AuSbSSe (R3m), at 3 GPa | PBEsol | cell parameter a: 3.948 angstrom | cell length c: 23.04 angstrom | crystal density: 6.883 g/cm3 | avg. NN distance r_NN: 2.385 angstrom